crystal, case, method, remark, closest approach of Cu and Ru atoms across the interface [angstrom]
coincidence interface of Cu(111) with Ru(0001), "commensurate 13:12 supercell, rotated 16.1°, with Ru strained -2.7%/-2.7%", DFT (r2SCAN), an idealized interface, 2.47